First-principles data

In₂CdSrCl₆ (P4mm) was studied in r2SCAN+rVV10, where its volume equals 31.3 Å³ per atom.
Sn₆AuAg (R-3) was studied in r2SCAN, where its interband ε2 (0.5 eV) equals 168, its interband ε2 (0.75 eV) equals 118, its interband ε2 (1 eV) equals 70, its interband ε2 (1.25 eV) equals 51, its interband ε2 (1.5 eV) equals 38 and its interband ε2 (2 eV) equals 21.
Within r2SCAN, MgCrAu6 (P4/mmm) is found to have an elastic constant (C11) of 157 GPa, an elastic constant (C12) of 121 GPa, an elastic constant (C13) of 119 GPa, an elastic constant (C33) of 156 GPa, an elastic constant (C44) of 33.0 GPa and an elastic constant (C66) of 35.9 GPa.
Within r2SCAN, Ga₄Au₄Y₃ (Immm) is found to have a formation energy of -0.77 eV per atom.